At the r2SCAN level, La2Zn2BN3 (Immm) shows a magnetic moment of 0.00 μB per atom. At the r2SCAN level, Cu2HfO4 (R-3m) (remark: the magnetic order is undecided) shows a largest atomic moment of 0.14 μB, a magnetisation of 0.06 T, a size of the spin polarisation at Fermi level of 57 % and a lead of parallel spins over the best other order of 2 meV per magnetic atom. According to r2SCAN, MnCo<sub>2</sub>Si<sub>2</sub> (manganese cobalt silicide) (C2/m, no. 12) (remark: the magnetic order is undecided) has a largest atomic moment of 3.17 μB, a magnetisation of 0.68 T and a size of the spin polarisation at Fermi level of 34 %. At the r2SCAN level, ZnPdScF<sub>7</sub> (zinc palladium scandium fluoride) (P-1, no. 2) shows a largest atomic moment of 1.40 μB, a magnetisation of 0.00 T and a lead of parallel spins over the best other order of -24 meV per magnetic atom. At the r2SCAN+rVV10 level, Sr(CF<sub>4</sub>)<sub>6</sub>(PF<sub>6</sub>)<sub>2</sub> (R-3, no. 148) shows a volume of 13.2 Å³ per atom. According to HSE06, Cs<sub>2</sub>Se<sub>2</sub>O<sub>7</sub> (P1, no. 1) has a calculated least direct gap of 5.44 eV and a calculated band gap with spin-orbit coupling of 5.44 eV. According to r2SCAN, W2Al4Si (C2/m) has a formation energy of -0.17 eV per atom. According to r2SCAN, Zn<sub>2</sub>AuInO<sub>4</sub> (zinc gold indium oxide) (R-3m, no. 166) has a bulk modulus of 146 GPa. According to r2SCAN, Cr<sub>3</sub>Co<sub>2</sub>SiC (Fd-3m, no. 227) has a shear modulus of 144 GPa and a Young's modulus of 366 GPa. According to r2SCAN, Nb<sub>3</sub>Mo<sub>2</sub>C (niobium molybdenum carbide) (C2/m, no. 12) has a formation energy of -0.31 eV per atom. At the HSE06 level, B<sub>2</sub>S<sub>3</sub> (boron sulfide) (R3, no. 146) shows a calculated least direct gap of 3.49 eV. According to r2SCAN+rVV10, ZnGe2P2 (C2) has a calculated least direct gap of 1.07 eV. According to r2SCAN, MgAl<sub>2</sub>Se<sub>4</sub> spinel has a magnetic moment of 0.00 μB per atom. According to r2SCAN, Cu<sub>2</sub>PtRuO<sub>5</sub> (copper platinum ruthenium oxide) (P2/m, no. 10) (remark: the magnetic order is undecided) has a largest atomic moment of 0.82 μB, a magnetisation of 0.06 T and a size of the spin polarisation at Fermi level of 7 %. According to r2SCAN, Hf4Mo5Mn3 (P-6m2) has a volume of 17.2 Å³ per atom. At the r2SCAN+rVV10 level, AgAu<sub>5</sub>Se<sub>3</sub> (silver gold selenide) (P6<sub>3</sub>/mcm, no. 193) shows a formation energy of 0.09 eV per atom. At the PBE0 level, Li<sub>2</sub>BaCl<sub>4</sub> (lithium barium chloride) (I422, no. 97) shows a calculated band gap of 7.36 eV. According to r2SCAN+rVV10, ZrAu<sub>2</sub>AsP (Pmm2, no. 25) has a magnetic moment of 0.00 μB per atom. At the r2SCAN level, FeRh<sub>2</sub>H (iron rhodium hydride) (Immm, no. 71) shows a shear modulus of 69 GPa and a Young's modulus of 185 GPa. According to r2SCAN+U, Li<sub>8</sub>Mn<sub>3</sub>Si<sub>4</sub>O<sub>15</sub> (Cmc2<sub>1</sub>, no. 36) has a volume of 10.6 Å³ per atom. According to r2SCAN, Ru<sub>2</sub>CuSn intermetallic (Pm, no. 6) has a volume of 14.7 Å³ per atom. At the PBEsol+DMFT at 600 K with a fixed double counting level, Fe<sub>4</sub>Be<sub>3</sub>Si (iron beryllium silicide) (I4/mcm, no. 140) (double counting: fixed, bands: pbesol, kelvin: 600) shows a magnetic ions' share of the states at the poorer edge of the gap by DMFT, taken as 0 if there is no gap or a wide band sets it of 0.00 %. According to r2SCAN, FeGaGe<sub>2</sub> (iron gallium germanide) (P4/nmm, no. 129) has a formation energy of 0.13 eV per atom. According to r2SCAN+rVV10, FeGeS<sub>2</sub> (Pnma, no. 62) has a largest atomic moment of 2.84 μB and a magnetisation of 0.00 T.